Simulation summary

At the r2SCAN+rVV10 level, a surface N atom (bonded to 2 Si, and to Zn of the adsorbate; level with the adsorbate-free surface's top heavy atom; one of 2 alike) beside reacted ZnEt2 (split into C2H5Zn (on N) and C2H5 (on Si)) on bare β-Si3N4(10-10) (coverage 0.76 per nm²) (remark: other products may be lower) shows a r(N-Si) of 1.65 Å and a d(N–Zn_ads) of 2.07 Å.